Crystal & Symmetry & Method & Result \\
\hline
orthorhombic W4Si7Ge & #44 & r²SCAN & average distance between Ge and its 10 nearest neighbours 2.647 angstrom \\
monoclinic Ta3GeAs5 & #5 & PBEsol & average distance between Ge and its 10 nearest neighbours 2.786 angstrom; average distance between As and its 10 nearest neighbours 2.798 angstrom \\